First-principles data

H-decorated O vacancy near the Al<sub>2</sub>O<sub>3</sub> interface on the As-terminated In<sub>0.5</sub>Ga<sub>0.5</sub>As(001) surface, 1.0 Å into the amorphous Al<sub>2</sub>O<sub>3</sub> from interface 1, the upper (001) face of In<sub>0.5</sub>Ga<sub>0.5</sub>As terminated in arsenic, against Al<sub>2</sub>O<sub>3</sub>
functional: TASK
remark: one site in one model; one charge is only metastable; the same calculation in HSE06 missed its lab check
thermodynamic charge-state transition energy (+1/0) from the valence band top of In<sub>0.5</sub>Ga<sub>0.5</sub>As: 1.02 eV